At the PET-OMAD-S (machine-learned potential) level, H2 Mg1 (space group Pnma) shows a relative energy (rutile phase = 0) of 61.91 meV/atom.
At the WC level, rutile MgF₂ (input structure in space group 58, Pnnm) (remark: doubtful: it includes the strain energy of another functional's geometry) shows a relative energy (rutile phase = 0) of -0.010 meV/atom.